Simulation summary

Task: estimate the MACE-MPA-0 (machine-learned potential) result for InAlGa2As2Bi2 (Pm) (remark: without LO-TO splitting).
Answer: highest zone-center phonon frequency 302 cm⁻¹

Task: estimate the PET-OMat-S (machine-learned potential) result for TiRuBi2O6 (Pmm2) (remark: without LO-TO splitting).
Answer: highest zone-center phonon frequency 669 cm⁻¹

Q: What does rVV10 give for NbFeTe2Se2 (P-6m2) (remark: without LO-TO splitting)?
A: The highest zone-center phonon frequency is 260 cm⁻¹.

Q: What does GGA-PBE give for HZO (P-4m2) (-0.5% uniaxial strain along [001]) (remark: without LO-TO splitting)?
A: The highest zone-center phonon frequency is 642 cm⁻¹.